Ge2S3H2 [R-3], +0.75% biaxial strain in the (0001) plane by r2SCAN meta-GGA → calculated band gap E<sub>g</sub> 2.90 eV
TiGeSe [P4/nmm], +1% uniaxial strain along [100] by CHGNet 0.3.0 (machine-learned potential) → E(ε) − E(0) 0.436 meV/atom, uniaxial tensile stress (negative in compression) 0.862 GPa
trigonal Ti₂SiCrC₄ [P3m1, trigonal] by HSE06 hybrid DFT → atomic volume 11.8 Å³/atom
CoAg3Au3In5 [P3m1] by PET-OMat-S (machine-learned potential) (remark: without LO-TO splitting) → highest optical phonon frequency at Γ 193 1/cm